formula	symmetry	theory	enthalpy of formation [eV atom⁻¹]
Na₂LaBiSe₂S₂	P2/m, no. 10	r2SCAN meta-GGA	-1.46
SrCa₂I₆ (strontium calcium iodide)	P6̄, no. 174	r2SCAN meta-GGA	-1.92
TiZrCu₂ intermetallic	P4mm, no. 99	MACE-MPA-0 (machine-learned potential)	-0.14
Nb₂Ti₂GeSi	P4mm, no. 99	BEEF-vdW	-0.54